Pd3Rh3SbBi5 in Cm, No. 8 (-1.2% uniaxial strain parallel to [010]) was studied in MACE-MPA-0 (machine-learned potential), where its volume per atom equals 21.9 Å³/atom. ordered Cd0.5Hg0.5S0.5Te0.5 in P4/mmm, No. 123 was studied in PBEsol, where its volume per atom equals 23.8 Å³/atom.